Compound & Space group & lab value & Theory & Result \\
\hline
Bi5Ga2O12 & C2/m, No. 12 & - & r²SCAN+rVV10 & density 9.01 g/cm³; decomposition energy (negative if stable) 54 meV atom⁻¹; cohesive energy E_c 4.22 eV per atom; total density of states (TDOS) at E_F 0.33 per eV per atom \\
Al5HoNi2 & Immm, No. 71 & - & r²SCAN & density 5.41 g/cm³; decomposition energy (negative if stable) 17 meV atom⁻¹; total density of states (TDOS) at E_F 0.28 per eV per atom \\
CsCl-type AgY & - & - & r²SCAN & density 6.86 g/cm³; decomposition energy (negative if stable) -43 meV atom⁻¹; cohesive energy E_c 3.82 eV per atom; total density of states (TDOS) at E_F 0.56 per eV per atom \\
Co8Pt & I4/mmm, No. 139 & - & r²SCAN & density 10.74 g/cm³; decomposition energy (negative if stable) 35 meV atom⁻¹; cohesive energy E_c 4.85 eV per atom; total density of states (TDOS) at E_F 0.71 per eV per atom \\
CdSe5Zn4 & I-4m2, No. 119 & - & r²SCAN+rVV10 & density 5.43 g/cm³; decomposition energy (negative if stable) 9 meV atom⁻¹; cohesive energy E_c 2.96 eV per atom \\
spinel CoMn2O4 & - & - & r²SCAN & density 5.18 g/cm³; decomposition energy (negative if stable) -5 meV atom⁻¹; cohesive energy E_c 5.07 eV per atom \\
MnPt7 & Fm-3m & - & r²SCAN+rVV10 & density 19.67 g/cm³; decomposition energy (negative if stable) 1 meV atom⁻¹; cohesive energy E_c 6.06 eV per atom; total density of states (TDOS) at E_F 1.13 per eV per atom \\
Cu2S2Se2SiZn & C2, No. 5 & - & r²SCAN & density 4.73 g/cm³; decomposition energy (negative if stable) 10 meV atom⁻¹; cohesive energy E_c 3.69 eV per atom \\
Ti2BeSi2 & C2/m & - & r²SCAN & density 4.02 g/cm³; decomposition energy (negative if stable) 19 meV atom⁻¹; cohesive energy E_c 5.15 eV per atom; total density of states (TDOS) at E_F 0.29 per eV per atom \\
AlCu2InS4 & I-4, No. 82 & - & r²SCAN & density 4.18 g/cm³; decomposition energy (negative if stable) 5 meV atom⁻¹; cohesive energy E_c 3.99 eV per atom \\
8H-SZn & - & SZn (phase not stated): density = 4100 kg/m³ (Ag-activated scintillator); SZn (β, F-43m): cohesive energy = 3.17 eV per atom (298 K) & r²SCAN+rVV10 & density 4.18 g/cm³; decomposition energy (negative if stable) -570 meV atom⁻¹; cohesive energy E_c 3.34 eV per atom \\
Nb3O10Sr4 & P2_1/c, No. 14 & - & r²SCAN+rVV10 & density 5.66 g/cm³; decomposition energy (negative if stable) 7 meV atom⁻¹; cohesive energy E_c 6.47 eV per atom; total density of states (TDOS) at E_F 0.27 per eV per atom \\